First-principles data

crystal	space group	system	method	result	measured
YThTaO6	Cc, no. 9	-	the learned potential PET-MAD, at its own relaxed structure and not DFT's	volume of the structure optimised with an ML potential alone 13.23 Å3/atom; formation energy E_f from a purely MLIP-based relaxation -3.756 eV/atom; E_hull (ML potential only, no DFT relaxation) 20 meV/atom	-
Co2TiO4	Cmmm	-	r2SCAN+U+rVV10	density ρ 5.04 g/cm³; energy above the lowest-energy combination of other phases 98 meV/atom	Co2TiO4 (cubic, Fd-3m): density = 5.1 g/cm³ (298 K)
ScMgPdCu	P4/nmm, no. 129	-	r2SCAN	formation energy from the elements -0.50 eV/atom	-
Ti2MoSi6	C222, no. 21	compare: mixture	LDA	DFT-LDA atomic volume 13.31 Å3/atom; E_f (LDA) -0.645 eV/atom	-